an isolated pair of neutral Te atoms, lowest electronic state found, relative to the separate atoms by scalar-relativistic ωB97M-V (remark: not checked against measurements) -> two-body interaction energy at 0.8 Å separation 780.8 eV, two-body interaction energy at 0.9 Å separation 497.5 eV, two-body interaction energy at 1 Å separation 317.5 eV, two-body interaction energy at 1.1 Å separation 206.1 eV, two-body interaction energy at 1.2 Å separation 136.6 eV, two-body interaction energy at 1.3 Å separation 92.11 eV
the gas-phase dissociation MeCN → CH2CN + H, parent molecule: acetonitrile by B2GP-PLYP-D3(BJ)//ωB97X-D3(BJ) (remark: not checked against measurements) -> bond dissociation energy (BDE) at 0 K 4.04 eV
H-terminated Si(110) except at the reaction site, reaction Cl* + H* → HCl(g) (recombinative desorption) at two top atoms that surface each other across a trough (Si-Cl and Si-H), in-plane supercell area 1.25 nm² by rev-vdW-DF2//r2SCAN+rVV10 (remark: not checked against measurements) -> reaction energy including product desorption 3.07 eV, energy change of reaction up to the adsorbed products 2.83 eV, ΔE_des of the gaseous product 0.24 eV
gaseous YCl3(CO), name: carbonyltrichloroyttrium by ωB97M-V without VV10//ωB97X-D3(BJ) (remark: not checked against measurements) -> static electronic polarizability (αxx + αyy + αzz)/3 13.7 Å3
non-crystalline In-Zn oxide of metal composition In:Zn = 1:1, O atom (bonded to 2 In and 2 Zn at 1.94 to 2.18 Å) (the lower in coupling of 2 such), quenched sample no. 2, free of defects by DFT-r2SCAN (remark: such values missed their lab check; a learned potential made the glass) -> ¹⁷O quadrupole coupling constant (C_Q) -4.07 MHz, asymmetry parameter of the nuclear quadrupole interaction 0.71
Ir(CH3C(O)CHC(CH2)O)(CO)2 adsorbed on Al/Ir-terminated IrAl(110) by r2SCAN+rVV10//rev-vdW-DF2 (remark: the same calculation in rev-vdW-DF2 missed its lab check) -> E_f (vs. Ir(s), CH4(g), H2O(g), H2(g)) 7.99 eV
gas-phase dissociative electron attachment e⁻ + CF3COMe → CF3CO⁻ + CH3, parent molecule: 1,1,1-trifluoroacetone by PBE0-D3(BJ)//ωB97X-D3(BJ) (remark: not checked against measurements) -> thermodynamic threshold energy at 0 K 2.38 eV
H-occupied O vacancy in amorphous In-Ga oxide with In:Ga = 1:1, mean across sites, EF at CBM, reservoirs ½O2 and ½H2 by DD-PBE0 (remark: a learned potential made the glass; not checked against measurements) -> formation energy in charge state +1 3.67 eV
Ru segregated at the Σ5 (310)[001] symmetric tilt grain boundary in fcc Ir, one impurity atom per 0.94 nm² by DFT-r2SCAN (remark: this method missed its lab check) -> energy change on moving the solute from a substitutional site in bulk Ir to the most stable segregation site -0.07 eV
pristine β-Si3N4(0001), C atom (in C9H24HfN3; bonded to 3 H, N and Hf) of the adsorbed product of the step Hf(NEtMe)4 → Hf(NEtMe)3* + NEtMe*, surface coverage 0.67 nm⁻² by r2SCAN+rVV10 (remark: the surface is metastable, as it has a lower form; the product may have lower forms) -> min. C-H bond distance 1.09 Å, longest C-H bond distance 1.13 Å, internuclear distance of the carbon-nitrogen bond 1.45 Å, internuclear distance of the carbon-hafnium bond 2.39 Å, perpendicular height above the outermost heavy atom of the adsorbate-free substrate 1.7 Å
amorphous InGaZnO4 (cooled at 270 K/ps), O atom (bonded to 1 In and 3 Ga; 3.72 Å from the defect) at interstitial H (charge +1; as a hydroxyl; nearest metals Ga at 2.4 Å, Zn at 2.5 Å, Zn at 2.6 Å, In at 2.9 Å and Zn at 2.9 Å) by DFT-r2SCAN (remark: such values missed their lab check; a learned potential made the glass; includes a lasting rearrangement of the glass) -> ¹⁷O quadrupole coupling constant (C_Q) -2.70 MHz, asymmetry parameter of the nuclear quadrupole interaction 0.86
gaseous ReO3(OH)⁻, doublet, anion of: hydroxotrioxorhenium by ωB97X-D3(BJ) -> minimum Re–O distance between central atom and ligand 1.723 Å, center-to-ligand d_max(Re–O) 1.942 Å, θ_min(O–Re–O) 88 degrees, largest oxygen–rhenium–oxygen bond angle 116 degrees
F⁺ + Cl + 2e⁻ channel in the electron ionization of gas-phase ClF by B2GP-PLYP-D3(BJ)//ωB97X-D3(BJ) (remark: not checked against measurements) -> thermodynamic threshold energy at 0 K 19.80 eV
HfO2 (space group Pca21), vacancy of Hf, charge -1, spin 1/2, about C1 symmetry, nucleus: O with 4 Hf at 2.14 to 2.29 Å, 2.48 Å from the atom with the most spin by PBEsol on HSE06 geometries (remark: the state is in doubt; the electron may be partly the host's own) -> isotropic part of the ¹⁷O hyperfine tensor -0.06 MHz, anisotropic ¹⁷O hyperfine coupling constant b (A∥ = a + 2b) -5.81 MHz, nuclear quadrupole coupling constant of ¹⁷O -1.11 MHz, Voronoi spin population of the atom 0.035 electrons
gaseous Ge(NH2)(NMe2)3 by PBE0-D3(BJ) -> shortest Ge-N bond in the coordination sphere of the central atom 1.828 Å, upper end of the range of central Ge to ligand N distances 1.834 Å, IAO partial charge of the central Ge atom 1.32 e, net atomic charge of the central germanium atom by Bader partitioning 2.19 e
F⁻ + SnFCl⁺ ion-pair channel of gas-phase SnF2Cl under electron impact by CCSD(T)//ωB97X-D3(BJ) (remark: not checked against measurements) -> thermodynamic threshold energy at 0 K 9.89 eV
CH2CCHCCH adsorbed on the Al-terminated θ-CuAl2(001) surface by r2SCAN+rVV10//rev-vdW-DF2 (remark: the same calculation in rev-vdW-DF2 missed its lab check on binding energies) -> G_ads (harmonic), 10 Pa, 200 °C -2.10 eV, G_ads (harmonic), 10 Pa, 300 °C -1.77 eV, G_ads (harmonic), 10 Pa, 400 °C -1.45 eV
PtAl (space group P213, No. 198), platinum-on-aluminum antisite defect by r2SCAN + defect scattering theory (remark: not checked against measurements; only the initial slope, as a whole at.% may add far less; may not be converged with the cell's size; spin-orbit coupling would change it) -> residual resistivity increase per at.% of defects, dilute limit 59.5 μΩ cm per at.%
Cu at the (21-31) twin boundary in hcp Ru, substituting for Ru, 1.07 solute atoms per nm² by r2SCAN + Landauer transport (remark: this method missed its lab check on pure metals' clean boundaries; may not be converged) -> ΔγGB (specific resistance change from the clean GB) 0.038 fΩ m², RA 0.805 fΩ m², electron reflection coefficient R (mean) 55.0 %, Landauer conductance divided by cross-sectional area 0.6829 ×10¹⁵ S/m²
LaLuO3 crystallized in a perovskite lattice, (001) epilayer with -1% biaxial strain, sp. gr. P21/m, pseudocubic a ≤ b by DFT (LDA) (remark: the same calculation in r2SCAN+rVV10 missed its lab check; r2SCAN+rVV10 missed a lab check of how strain shifts anatase's soft mode) -> soft-mode wavenumber along a 135 cm^-1, wavenumber of the soft transverse optical phonon polarised along b 92 cm^-1, ω_soft (E ∥ c) 135 cm^-1, soft-mode fraction of the ionic dielectric constant along a 0.20, proportion of the ionic dielectric response along b arising from the soft phonon 0.32, fraction of the c-axis ionic permittivity due to the soft mode 0.19
perovskite SrTiO3 with 1 Sn for Ti in 8 formula units, stress-free, space group R3, pseudocubic axes a ≤ b ≤ c by DFT (LDA) (remark: not checked against measurements) -> a 3.874 Å, b lattice parameter 3.874 Å, c-axis lattice constant 3.874 Å, V_cell/Z 58.12 Å3, average cation–anion–cation bond angle between linked octahedra 167.9 degrees, maximum lattice angle deviation from 90° 0.2 degrees
amorphous SiO2 between Ru(0001) electrodes with 1.1 more O per nm², O atom (bonded to 2 Si at 1.62 to 1.67 Å with an angle of 127°; 2.6 Å from the defect's centre; 4.1 Å into the amorphous SiO2 from the electrode's outer plane) at an O vacancy (3.8 Å into the amorphous SiO2 from the electrode's outer plane) in a stack by LAK ΔSCF on r2SCAN geometries (remark: atoms' shifts narrowly missed their lab check; one small model of the interface; the oxide's binding energies are probably too high) -> Fermi-level-referenced O 1s binding energy (calibrated with one measured line) 532.41 eV
H/Pt(111) with 5.0 H atoms nm⁻² adsorbed on the originally clean surface, 0.80 nm² slab cell by r2SCAN+rVV10 (remark: r2SCAN+rVV10's magnetism here may be an artefact) -> average Bader charge of added H at an fcc hollow site, bonded to 3 Pt -0.06 e, d_avg(H–Pt) for fcc-hollow H adatoms each bound to 3 Pt 1.850 Å
non-crystalline In-Zn oxide of metal composition In:Zn = 1:3, O atom (bonded to 1 In and 3 Zn; 3.73 Å from the defect) at an O vacancy holding two H (charge 0; as two H on metals; the missing O was bonded to 3 In and 1 Zn; nearest metals In at 2.1 Å, Zn at 2.1 Å, In at 2.2 Å, In at 2.6 Å and Zn at 2.9 Å) by DFT-r2SCAN (remark: not checked against measurements; a learned potential made the glass; with the core hole its sign may differ) -> initial-state oxygen 1s core-electron binding energy minus its mean value in the film without defects 0.49 eV, ΔEB(O 1s, initial state) with respect to the same site in the defect-free cell 0.07 eV